{"formula": "GeInMn", "sg": "No. 129", "xc": "DFT (LDA)", "density of states within about 0.2 eV of the Fermi level [states/eV per atom]": 0.826, "spin polarisation near the Fermi level [%]": -32.82, "largest spin moment on one atom [μB]": 1.862}
{"formula": "AlBNP", "sg": "C2/m", "case": "at 15 GPa", "xc": "MN15-L", "hole mass (harmonic mean over directions) [m_e]": 0.537}